amorphous HfO2 between TaN(001) electrodes, O atom (bonded to 4 Hf at 2.14 to 2.81 Å and 1 Ta at 2.16 Å; 2.0 Å into the amorphous HfO2 from the electrode's outer plane) in a stack by r2SCAN ΔSCF (remark: atoms' shifts narrowly missed their lab check; one small model of the interface; the oxide's binding energies are probably too high) → E_B(O 1s) relative to E_F, calibrated to one measured peak 531.08 eV